According to r²SCAN, CaCo2Ge2 (I4/mmm, tetragonal) (remark: the magnetic order is undecided) has a net magnetization of 0.00 μ_B/atom. At the r²SCAN level, Cu2NiO3 (Pmmn, orthorhombic) shows a net magnetization of 0.00 μ_B/atom. At the r2SCAN+rVV10 level, strontium orthoplumbate (Pbam, orthorhombic) shows a net magnetization of 0.00 μ_B/atom. According to r²SCAN, Rb2Sr3I8 (C2/m, monoclinic) has a net magnetization of 0.00 μ_B/atom. At the PBEsol level, A15 Ti3Ir (Pm-3n, cubic) shows a net magnetization of 0.00 μ_B/atom. At the r²SCAN level, ScHf2N (Cmmm, orthorhombic) shows a net magnetization of 0.00 μ_B/atom. At the r²SCAN level, Fe5Ir3 (Cmmm) shows a net magnetization of 2.31 μ_B/atom. At the r²SCAN level, Hf3InC (Pm-3m, cubic) shows a net magnetization of 0.00 μ_B/atom. At the r2SCAN+rVV10 level, Li2B2O4(OH)4 (P21/c) shows a net magnetization of 0.00 μ_B/atom. At the r²SCAN level, MnCoAl5 (Cmcm, orthorhombic) shows a net magnetization of 0.00 μ_B/atom. At the r²SCAN level, shandite Ni3Sn2S2 shows a net magnetization of 0.00 μ_B/atom. According to r²SCAN, Ca2NiSi (Amm2) (remark: the magnetic order is undecided) has a net magnetization of 0.00 μ_B/atom. At the r²SCAN level, Y7ScO12 (C2/c, monoclinic) shows a net magnetization of 0.00 μ_B/atom. According to r²SCAN, triclinic CuWO4 (P-1) has a net magnetization of 0.00 μ_B/atom. According to r²SCAN, Ta6Ga5 (P63/mmc, hexagonal) has a net magnetization of 0.00 μ_B/atom. At the r2SCAN+U level, double perovskite strontium nickel tungstate (I4/m, tetragonal) shows a net magnetization of 0.00 μ_B/atom. At the r2SCAN+rVV10 level, KInO2 (R-3m, rhombohedral) shows a net magnetization of 0.00 μ_B/atom. According to r²SCAN, Na3Sr3GaAs4 (P63mc, hexagonal) has a net magnetization of 0.00 μ_B/atom. According to r²SCAN, Sr6Mg7H26 (C2/m, monoclinic) has a net magnetization of 0.00 μ_B/atom. At the r²SCAN level, Al4C2SeS (I-4, tetragonal) shows a net magnetization of 0.00 μ_B/atom. At the r²SCAN level, LaRhTe (F-43m, cubic) shows a net magnetization of 0.00 μ_B/atom. According to r²SCAN, NaCdAs (P4/nmm, tetragonal) has a net magnetization of 0.00 μ_B/atom. At the r²SCAN level, LaY2Pt (Pnma) shows a net magnetization of 0.20 μ_B/atom. According to HSE06, MgZnO2 (Pna21) has a net magnetization of 0.00 μ_B/atom.